Computed values

transition-state theory on r²SCAN+rVV10 gives a single Rh adatom on bare wurtzite ZnO(10-10) (remark: this method missed its lab check on barriers) a Γ$_{hop}$ per path in the second easiest direction at 25 °C of 0.0016 s⁻¹, a Γ$_{hop}$ per path in the second easiest direction at 100 °C of 1.8 s⁻¹, a Γ$_{hop}$ per path in the second easiest direction at 250 °C of 5300 s⁻¹ and a Γ$_{hop}$ per path in the second easiest direction at 400 °C of 440000 s⁻¹.

HSE06 + one-dimensional multiphonon theory gives cadmium incorporated on the silicon sublattice in beta-Si$_3$N$_4$ (spin-polarized, total moment 1 μB at charge state +1 and 2 μB at charge state 0) (remark: the spin is unsure; a lower electronic state was found; one vibration describes it poorly; other routes probably dominate; such values missed their lab check badly, and real capture can be far faster) a direct multiphonon-emission cross section for conduction-band electron capture at 300 K, q = +1 of 7e-20 cm², a direct multiphonon-emission cross section for conduction-band electron capture at 150 K, q = +1 of 1.1e-19 cm², a direct multiphonon-emission cross section for conduction-band electron capture at 450 K, q = +1 of 7.6e-20 cm², a C$_n$ (300 K, direct multiphonon capture, defect charge q = +1 before capture) of 9.6e-13 cm³/s and an apparent activation energy for thermally activated electron capture, from σ$_n$(T) near 300 K, capture at charge +1 of 0.00 eV.

rev-vdW-DF2 on r²SCAN+rVV10 geometries predicts that Pt adatom on a free-standing 1T-SnS$_2$ monolayer with a nearest-neighbour S divacancy across the layer, one vacancy in the top and one in the bottom face (remark: not checked against measurements) has a ΔE‡ for passage through the sheet, relative to the landing site of 1.39 eV.

optB88-vdW//r²SCAN+rVV10 predicts that tetrakis(dimethylamido)hafnium adsorbed on Ru(0001)-(2×2)-O (0.25 ML, hcp sites) (slab cell with a surface area of 1.01 nm²) (remark: not checked against measurements; crowded by its periodic images) has a molecular E$_{ads}$, negative for exothermic adsorption of -2.86 eV.

r²SCAN+rVV10//rev-vdW-DF2 gives the reaction of adsorbed SiF with adsorbed H to give adsorbed HF and adsorbed Si on the Si-terminated (112) surface of tetragonal MoSi$_2$ (remark: not checked against measurements; the surface itself rearranges) a Δ$_r$E for separately adsorbed species of 1.60 eV.

HSE06 on r²SCAN+rVV10 geometries gives an unsupported 8-cation-layer Hf$_{0.5}$Zr$_{0.5}$O$_2$ (112) slab cleaved from the tetragonal P42/nmc phase (indices based on a 3.6 × 3.6 × 5.2 Å unit cell, alternating Hf/Zr layers, 3 NH substituted for O per 37 Å² on each side) (remark: not checked against measurements; sensitive to the arrangement of H) an absolute vacuum-level difference between the two surfaces of 0.00 eV.

PBE0-D3(BJ)//ωB97X-D3(BJ) predicts that dissociative electron attachment to gas-phase GeCl$_2$(py) yielding GeCl$_2$⁻ and pyridine (py: pyridine) (remark: not checked against measurements) has an E$_{th}$ (thermochemical, 0 K) of -0.47 eV.

PBE0-D3(BJ)//ωB97X-D3(BJ) gives the gas-phase dissociative ionization e⁻ + GeHMe2 → GeMe2⁺ + H + 2 e⁻ (remark: not checked against measurements) an E$_{th}$ (thermochemical, 0 K) of 10.04 eV.

HSE06 hybrid DFT gives one added water molecule (whole or as two hydroxyls) in amorphous In-Ga-Zn oxide (In:Ga:Zn = 1:1:4) (mean over sites beside voids) (remark: a learned potential made the glass; not checked against measurements, and a related check on crystals missed) a dissociation energy ΔE$_{diss}$ (intact molecule → two hydroxyls) of -0.68 eV.

detailed balance with unit sticking on optB88-vdW//rev-vdW-DF2 predicts that SiF$_3$I adsorbed on Si-terminated PtSi(011) (axes b < a < c) (remark: the same calculation in rev-vdW-DF2 missed its lab check on binding energies) has a log10(k$_d$/s⁻¹) for desorption at 200 °C of 12.1, a log10(k$_d$/s⁻¹) for desorption at 300 °C of 12.7 and a log10(k$_d$/s⁻¹) for desorption at 400 °C of 13.1.

ωB97M-V//ωB97X-D3(BJ) gives gaseous C6F4 (SMILES Fc1c#cc(F)c(F)c1F) (remark: not checked against measurements) an adiabatic ionization energy (AIE) of 9.75 eV.

rev-vdW-DF2 on r²SCAN+rVV10 geometries gives one H2 molecule in amorphous SiOₓ with x = 1.5 (modelled as Si44O66) (at one cell's bottleneck, in a ring of 8 Si and 7 O atoms, centred 1.86 Å from the nearest atom of the undisturbed glass, closest contact H to O 2.23 Å) (remark: not checked against measurements; the glass is a bond-switching model) a gas permeation barrier, taken as the maximum insertion energy along the easiest path through the glass with respect to the free gas of 0.73 eV and an activation energy for diffusion, from the most stable site to the top of the easiest path through the glass of 0.87 eV.